Crystal & Symmetry & Method & Width of hyperbolic range [eV] & Mean interband ε2 from 800 to 2500 nm \\
\hline
orthorhombic Mg$_5$AgAu$_2$ & Pbam, orthorhombic & r2SCAN & 0.00 & 56 \\
orthorhombic CaAgAu & Pnma, orthorhombic & r2SCAN & 0.00 & 31 \\
La3PdO & Pnma & r2SCAN & 0.00 & 39 \\
orthorhombic Mg$_5$Au$_6$ & Immm, orthorhombic & r2SCAN & 0.00 & 45 \\
hexagonal NbS & P-6m2, hexagonal & r2SCAN & 0.00 & 22 \\
Fe5Si & P-3m1 & r2SCAN & 0.00 & 35 \\
Au2Bi3 & P21/m & r2SCAN+rVV10 & 0.00 & 62 \\
orthorhombic BaMg$_4$Ga$_2$ & Cmmm, orthorhombic & r2SCAN & 0.00 & 31 \\
rhombohedral Sc$_3$PuS$_4$ & R-3m, rhombohedral & r2SCAN & 0.00 & 30 \\
monoclinic Ag$_3$GeI$_2$F$_6$ & C2/m, monoclinic & r2SCAN & 0.27 & 2.5 \\
Y3Ru3Zn & Cmcm & r2SCAN & 0.00 & 38 \\
V4GaGeN2 & P-6m2 & r2SCAN & 0.00 & 49 \\
tetragonal ScPd$_3$In$_2$ & P4/mmm, tetragonal & r2SCAN & 0.00 & 23 \\
tetragonal HfTi$_2$Ga & P4/mmm, tetragonal & r2SCAN & 0.00 & 46 \\
orthorhombic Ca$_3$Rh$_2$Ge$_7$ & Cmmm, orthorhombic & r2SCAN & 0.00 & 39 \\
monoclinic La$_2$RhAuZn & P2$_1$/m, monoclinic & r2SCAN & 0.00 & 42 \\
orthorhombic Ba$_2$Pd$_4$Si$_3$ & Cmce, orthorhombic & r2SCAN & 0.00 & 28 \\
tetragonal LaHfTiIr$_2$ & I-4m2, tetragonal & r2SCAN & 0.00 & 28 \\
hexagonal Ti$_2$PdN & P6$_3$/mmc, hexagonal & r2SCAN & 0.00 & 40 \\
hexagonal GdCu$_2$Zn$_3$ & P6/mmm, hexagonal & r2SCAN & 0.00 & 40 \\
tetragonal TiNi$_9$In$_2$ & P4/mmm, tetragonal & r2SCAN & 0.00 & 61 \\
InAuZr4N2 & No. 187 & r2SCAN & 0.00 & 34 \\
orthorhombic TaMo$_3$Se$_2$S$_6$ & Pmm2, orthorhombic & r2SCAN+rVV10 & 0.11 & 3.5 \\
tetragonal InGa$_9$Sn$_2$ & P4/mmm, tetragonal & r2SCAN & 0.00 & 101 \\